Calculations on MgBeGe2As4 in I-4 with rSCAN yield a CBM effective mass of 0.21 m_e.